* BaMgSbH [#129]: DFT (PBEsol) enthalpy of formation -0.75 eV atom⁻¹
* Sc₂TiLaO₆ [#146]: DFT (PBEsol) enthalpy of formation -3.37 eV atom⁻¹
* Ta2NbMo3 [I4/mmm], I4/mmm order with 67% unlike pairs: r2SCAN meta-GGA enthalpy of formation -0.18 eV atom⁻¹
* TiNiPt₂AlGa [#25], Pmm2 order with 100% unlike pairs: r2SCAN+rVV10 (remark: doubtful: it includes the strain energy of another functional's geometry) enthalpy of formation -0.71 eV atom⁻¹
* ScCo₂NbO₆ [#146]: PBE+U enthalpy of formation -2.57 eV atom⁻¹
* Cs₈AgAuBr₆ [#71]: SG4 (remark: doubtful: it includes the strain energy of another functional's geometry) enthalpy of formation -1.31 eV atom⁻¹
* MgCu₂GeTe₄ [#38]: HSE06 hybrid DFT (remark: doubtful: it includes the strain energy of another functional's geometry) enthalpy of formation -0.32 eV atom⁻¹
* PuCl₃, isolated sheet: DFT (PBEsol) enthalpy of formation -2.05 eV atom⁻¹
* WCu₃ [#71]: DFT-LDA (remark: doubtful: it includes the strain energy of another functional's geometry) enthalpy of formation 0.44 eV atom⁻¹
* Rb₂CaH₄ [#139]: HSE06 hybrid DFT (remark: doubtful: it includes the strain energy of another functional's geometry) enthalpy of formation -0.36 eV atom⁻¹
* Y₂Pt₄PbGa [#164]: DFT-LDA (remark: doubtful: it includes the strain energy of another functional's geometry) enthalpy of formation -0.89 eV atom⁻¹
* Ti3PtSi4 [Pm]: WC (remark: doubtful: it includes the strain energy of another functional's geometry) enthalpy of formation -0.63 eV atom⁻¹
* Hf₂TiSi₂ [#12]: HSE06 hybrid DFT enthalpy of formation -0.75 eV atom⁻¹
* CoW [#221]: DFT (PBEsol) (remark: not the ground state) enthalpy of formation 0.31 eV atom⁻¹
* LaY₅Bi₆ [#12]: PET-MAD-S 1.6 (machine-learned potential) enthalpy of formation -1.17 eV atom⁻¹
* Hf₃PdSi₃ [#12]: MACE-MPA-0 (machine-learned potential) enthalpy of formation -0.85 eV atom⁻¹
* SrSbO₃ [#12]: MACE-MPA-0 (machine-learned potential) enthalpy of formation -2.19 eV atom⁻¹
* PtSnSe₃ [#1], P1 order: r2SCAN+rVV10 enthalpy of formation -0.25 eV atom⁻¹
* TaP [#109]: r2SCAN meta-GGA enthalpy of formation -1.01 eV atom⁻¹
* TiPtNiMg [#216]: LAK (remark: doubtful: it includes the strain energy of another functional's geometry) enthalpy of formation -0.63 eV atom⁻¹
* Sn3Si5 [Pmm2]: r2SCAN meta-GGA enthalpy of formation 0.16 eV atom⁻¹
* Mg₃Be₃Se₅Te [#156]: AM05 (remark: doubtful: it includes the strain energy of another functional's geometry) enthalpy of formation -0.82 eV atom⁻¹
* OsBi6O12 [R-3]: DFT (PBEsol) enthalpy of formation -1.25 eV atom⁻¹
* Mg₃Zn₂CdSe₃Te₃ [#8]: DFT (PBEsol) enthalpy of formation -0.77 eV atom⁻¹
* AsPTe3 [C2/m]: HSE06+D3(BJ) enthalpy of formation 0.10 eV atom⁻¹
* HgScAu [P-62m]: DFT (PBEsol) enthalpy of formation -0.60 eV atom⁻¹
* C4H4BI3N2 [P-1]: r2SCAN+rVV10 enthalpy of formation -0.16 eV atom⁻¹
* RbCuSe [P63/mmc]: DFT (PBEsol) enthalpy of formation -0.64 eV atom⁻¹
* HfZr₂Li₃ [#139]: r2SCAN meta-GGA enthalpy of formation 0.42 eV atom⁻¹
* YCo2P2 [P4/nmm]: HSE06 hybrid DFT (remark: doubtful: it includes the strain energy of another functional's geometry) enthalpy of formation -0.95 eV atom⁻¹
* PbBe2ZnSe4 [Pm]: DFT (PBEsol) enthalpy of formation -0.49 eV atom⁻¹
* La₅Nb₂O₁₂ [#12]: vdW-DF-cx (remark: doubtful: it includes the strain energy of another functional's geometry) enthalpy of formation -3.47 eV atom⁻¹